## scandium monotelluride (space group P63/mmc), +2% (0001) biaxial strain
LDA (VWN) results
D(E) averaged from about 0.2 eV below to about 0.2 eV above EF: 0.638 states/eV per atom

## PtNO2F6 (space group Cmmm), at 8 GPa
revTPSS results
D(E) averaged from about 0.2 eV below to about 0.2 eV above EF: 0.556 states/eV per atom
degree of spin polarisation around EF: -74.11 %
maximum site-projected spin moment: 0.449 Bohr magnetons

## CoPd5 (space group R32), at 3 GPa
DFT-PBEsol results
D(E) averaged from about 0.2 eV below to about 0.2 eV above EF: 1.335 states/eV per atom
degree of spin polarisation around EF: -65.07 %
maximum site-projected spin moment: 2.148 Bohr magnetons
MAE per atom (> 0 for easy axis): -0.080 meV per atom
MCA energy density (+ easy axis, − easy plane): -0.928 MJ/m³
orbital magnetic moment μL of the most magnetic species: 0.118 Bohr magnetons

## ordered Ti0.25Zr0.75Ni (space group Pmmm)
DFT-PBEsol results
D(E) averaged from about 0.2 eV below to about 0.2 eV above EF: 1.112 states/eV per atom

## IrRh6In (space group P4/mmm), [001] axis strained uniaxially by +3%
OFR2 results
D(E) averaged from about 0.2 eV below to about 0.2 eV above EF: 0.932 states/eV per atom

## LaAgAuGa2 (space group P4/nmm)
HSEsol results
D(E) averaged from about 0.2 eV below to about 0.2 eV above EF: 0.464 states/eV per atom

## BaRuN3 (space group Pmc21)
LAK results
D(E) averaged from about 0.2 eV below to about 0.2 eV above EF: 0.214 states/eV per atom

## Hf4InC2Sb (space group P-6m2), at 5 GPa
WC results
remark: doubtful: the average over energy may be far from the value at the Fermi level itself, and can even change the other way
D(E) averaged from about 0.2 eV below to about 0.2 eV above EF: 0.335 states/eV per atom